Computed values

Task: estimate the DFT-PBEsol result for Al_ad on Al/Sc-terminated L1_2-Al$_3$Sc(211) (lowest-energy termination, no surface reconstruction) (remark: the same calculation in r2SCAN missed its lab check on pure metals' adatoms).
Answer: activation energy for migration along [01$\bar{1}$] 0.66 eV, sum of formation and migration energies for diffusion along [01$\bar{1}$], stoichiometric composition at 300 °C 0.94 eV, migration barrier perpendicular to [01$\bar{1}$] 1.31 eV, Q$_⊥$ (E$_f$ + E$_m$) for diffusion perpendicular to [01$\bar{1}$], stoichiometric crystal at 300 °C 1.59 eV and diffusion barrier across [01$\bar{1}$] measured from the lowest-energy metastable state on the pathway 1.17 eV

Q: What does DFT-r2SCAN give for Ni at the Σ7 (21-30)[0001] symmetric tilt grain boundary in hcp Ru (substituting for Ru, 3.28 solute atoms per nm²) (remark: the solute changed the boundary's structure)?
A: The closest Ni-Ru approach is 2.36 Å, the Bader charge q$_B$ of the Ni impurity is -0.03 e and the extra boundary-normal displacement of the grains compared with the clean boundary (positive = expansion) is -0.17 Å.

Task: estimate the HSE06 on r2SCAN geometries result for a Zn atom (bonded to 4 O; 2.59 Å from the defect) at interstitial H (charge +1; as a hydroxyl; nearest metals Zn at 2.3 Å, In at 2.5 Å, Zn at 2.6 Å, In at 2.7 Å and Zn at 3.2 Å) in amorphous InGaZnO_x (In/Ga/Zn molar ratio 1/1/2) (remark: such values missed their lab check; a learned potential made the glass; the sign means little, as η is near 1).
Answer: ⁶⁷Zn NMR quadrupolar coupling parameter C_Q -20.8 MHz

Q: What does HSE06 ΔSCF on r2SCAN+rVV10 geometries give for a surface Hf atom (bonded to 6 O, and to S of the adsorbate; 3.3 Å below the adsorbate-free surface's top heavy atom) beside intact adsorbed BuSH on amorphous HfO$_2$ surface at a coverage of 6.7 OH per nm² (surface coverage 0.84 nm⁻²) (remark: its lab check passed, but had no case like this; one small patch, and a learned potential made the glass; its calibration, in a metal, may not carry over; less sure for a transition metal in a compound)?
A: The hafnium 4f7/2 ionisation energy referred to the adsorbate-free surface's vacuum level after calibration against a single measured line is 20.72 eV.